First-principles data

amorphous SiO2 surface bearing 4.1 OH groups per nm², bis(ethylbenzene)molybdenum adsorbed on a full inhibitor layer of (dimethylamino)trimethylsilane (bound by SiMe3(NMe2) + H* → SiC3H9* + C2H7N; 2.8 per nm²), less one molecule per cell,, 1.45 nm² cell | r²SCAN+rVV10 (remark: not checked against measurements; one patch of a glass that a learned potential made; the slab has a lower form) | molecular adsorption energy (negative if bound) -0.87 eV